Computed values

1T-platinum ditelluride, +1% equibiaxial strain in (0001)
functional: OFR2
near-Fermi-level density of states (DOS, window half-width ≈ 0.2 eV): 0.419 states/eV per atom
ΔE vs. the undeformed cell: 2.553 meV atom⁻¹
mean in-plane normal stress in the tension-positive convention: 1.641 GPa

NbCdI₄ (space group C2/m), shear strain of +2.25% between the [001] and [010] directions
functional: rev-vdW-DF2
near-Fermi-level density of states (DOS, window half-width ≈ 0.2 eV): 0.711 states/eV per atom
ΔE vs. the undeformed cell: 0.913 meV atom⁻¹
τ: 0.387 GPa

BaCrS₂ (space group P4/nmm)
functional: r2SCAN+SOC
near-Fermi-level density of states (DOS, window half-width ≈ 0.2 eV): 0.125 states/eV per atom
maximum atom-resolved spin moment: 3.628 μ_B
largest orbital moment magnitude on any atom: 0.019 μ_B

Pd₆AuIn₂ (space group C2/m)
functional: r2SCAN
near-Fermi-level density of states (DOS, window half-width ≈ 0.2 eV): 0.397 states/eV per atom

Ca₂PdAu₃In₂ (space group P3m1), at 1 GPa
functional: HSE06
near-Fermi-level density of states (DOS, window half-width ≈ 0.2 eV): 0.378 states/eV per atom

BaAu₂BiSb (space group P2₁/m)
functional: PBEsol
remark: doubtful
near-Fermi-level density of states (DOS, window half-width ≈ 0.2 eV): 0.350 states/eV per atom

SnSbSe₂ (space group P2₁/m)
functional: PBEsol
near-Fermi-level density of states (DOS, window half-width ≈ 0.2 eV): 0.173 states/eV per atom

FeSiAl (space group I4mm)
functional: r2SCAN
near-Fermi-level density of states (DOS, window half-width ≈ 0.2 eV): 0.163 states/eV per atom
avg. Fermi velocity vF: 5.481 10⁵ m/s
spin polarisation near the Fermi level: 100 %
maximum atom-resolved spin moment: 1.240 μ_B

TiZnAl (space group P6₃/mmc), uniaxial strain ∥ [1-100]: +1%
functional: PBEsol
remark: doubtful
near-Fermi-level density of states (DOS, window half-width ≈ 0.2 eV): 0.509 states/eV per atom

BaAg₂AlSe₄ (space group I222)
functional: r2SCAN-L
near-Fermi-level density of states (DOS, window half-width ≈ 0.2 eV): 0.376 states/eV per atom

Rh₃Ni (space group P6₃/mmc)
functional: r2SCAN
near-Fermi-level density of states (DOS, window half-width ≈ 0.2 eV): 1.011 states/eV per atom
spin polarisation near the Fermi level: -27.76 %
maximum atom-resolved spin moment: 1.077 μ_B

InGe₂Te₃ (space group Immm)
functional: PBEsol
near-Fermi-level density of states (DOS, window half-width ≈ 0.2 eV): 0.357 states/eV per atom
isotropic shear modulus μ (Hill approximation): 27.69 GPa
modulus of elasticity (Hill average): 70.30 GPa
Hill-averaged Poisson ratio: 0.269
vL (polycrystal): 3.641 km s⁻¹
vt (polycrystal): 2.046 km s⁻¹

Pd6Mg2B (space group Fm-3m)
functional: r2SCAN
near-Fermi-level density of states (DOS, window half-width ≈ 0.2 eV): 0.296 states/eV per atom
isotropic shear modulus μ (Hill approximation): 55.05 GPa
modulus of elasticity (Hill average): 147.5 GPa
elastic stiffness c11: 207.0 GPa
elastic stiffness c12: 126.5 GPa
elastic stiffness c44: 67.90 GPa

Zr3MoCN3 (space group P4/mmm)
functional: HSE06
near-Fermi-level density of states (DOS, window half-width ≈ 0.2 eV): 0.370 states/eV per atom
isotropic shear modulus μ (Hill approximation): 165.7 GPa
modulus of elasticity (Hill average): 416.0 GPa
elastic stiffness c11: 546.2 GPa
elastic stiffness c12: 119.4 GPa
elastic stiffness c13: 148.6 GPa

PdPt₅ (space group C2/m)
functional: MS-PBEl
near-Fermi-level density of states (DOS, window half-width ≈ 0.2 eV): 1.734 states/eV per atom

WAg₃ (space group Pm-3m)
functional: r2SCAN
near-Fermi-level density of states (DOS, window half-width ≈ 0.2 eV): 2.052 states/eV per atom
avg. Fermi velocity vF: 1.841 10⁵ m/s

gamma-TiAl (space group P4/mmm), +1% uniaxial strain along [001], other dimensions held
functional: LDA
near-Fermi-level density of states (DOS, window half-width ≈ 0.2 eV): 0.919 states/eV per atom
avg. Fermi velocity vF: 3.673 10⁵ m/s
ΔE vs. the undeformed cell: 0.561 meV atom⁻¹
uniaxial stress σ (positive in tension): 1.803 GPa

AuGeSb (space group F-43m), uniaxial strain ∥ [110]: +3%
functional: HSE12s
near-Fermi-level density of states (DOS, window half-width ≈ 0.2 eV): 0.204 states/eV per atom
avg. Fermi velocity vF: 8.471 10⁵ m/s

Sr₂AgTl (space group P2₁/m), fixed Sr₂AgAl cell
functional: r2SCAN
near-Fermi-level density of states (DOS, window half-width ≈ 0.2 eV): 0.579 states/eV per atom

FeRhPt (space group I4mm), shear strain of +2.4% between the [001] and [100] directions
functional: r2SCAN+SOC
remark: not the ground state
near-Fermi-level density of states (DOS, window half-width ≈ 0.2 eV): 0.957 states/eV per atom
maximum atom-resolved spin moment: 3.232 μ_B
largest orbital moment magnitude on any atom: 0.056 μ_B

BaSrHg₂Sb₂ (space group P-3m1)
functional: r2SCAN
near-Fermi-level density of states (DOS, window half-width ≈ 0.2 eV): 0.337 states/eV per atom

InAl3N2P2 (space group Cmm2), on the lattice of InAl3N2As2
functional: BLYP
near-Fermi-level density of states (DOS, window half-width ≈ 0.2 eV): 0.212 states/eV per atom

Ga₄AsBi₃ (space group P-43m)
functional: LDA
near-Fermi-level density of states (DOS, window half-width ≈ 0.2 eV): 0.072 states/eV per atom

dimanganese trisulfide (space group R-3c), at 4.5 GPa
functional: r2SCAN
near-Fermi-level density of states (DOS, window half-width ≈ 0.2 eV): 0.417 states/eV per atom
maximum atom-resolved spin moment: 2.680 μ_B

FeNiAl₂ (space group P4/mmm)
functional: HSE12s
near-Fermi-level density of states (DOS, window half-width ≈ 0.2 eV): 0.262 states/eV per atom
avg. Fermi velocity vF: 6.215 10⁵ m/s

germanium(II) selenide (space group P6₃/mmc), -2.4% equibiaxial strain in (10-10)
functional: LDA
near-Fermi-level density of states (DOS, window half-width ≈ 0.2 eV): 0.251 states/eV per atom
avg. Fermi velocity vF: 5.210 10⁵ m/s
ΔE vs. the undeformed cell: 8.781 meV atom⁻¹
mean in-plane normal stress in the tension-positive convention: -2.890 GPa

molybdenum
functional: LDA
near-Fermi-level density of states (DOS, window half-width ≈ 0.2 eV): 0.633 states/eV per atom
avg. Fermi velocity vF: 7.851 10⁵ m/s

La₄Ag₃Au (space group P4/mmm), at 2 GPa
functional: BEEF-vdW
near-Fermi-level density of states (DOS, window half-width ≈ 0.2 eV): 1.162 states/eV per atom

CaPdRuGe2 (space group I-4m2)
functional: r2SCAN
near-Fermi-level density of states (DOS, window half-width ≈ 0.2 eV): 0.320 states/eV per atom

W₇Ge (space group I4/mmm)
functional: WC
near-Fermi-level density of states (DOS, window half-width ≈ 0.2 eV): 0.527 states/eV per atom

HfCdGa2 (space group P4/mmm)
functional: MS-PBEl
near-Fermi-level density of states (DOS, window half-width ≈ 0.2 eV): 0.323 states/eV per atom
avg. Fermi velocity vF: 7.781 10⁵ m/s

AsS (space group Fm-3m)
functional: HSE06+D3(BJ)
remark: doubtful
near-Fermi-level density of states (DOS, window half-width ≈ 0.2 eV): 0.552 states/eV per atom